At the ωB97M-V//ωB97X-D3(BJ) level, the reaction IrCl3(NH2)(g) + e⁻ → IrCl3⁺(g) + NH2(g) + 2e⁻ (remark: not checked against measurements; a ground state's spin is unsure) shows a 0 K thermochemical threshold energy of 12.12 eV.